DFT results

| formula | space group | functional | magnetic moment per atom [μB/atom] |
|---|---|---|---|
| Lu6WO12 | R-3 | DFT (r2SCAN) | 0.0 |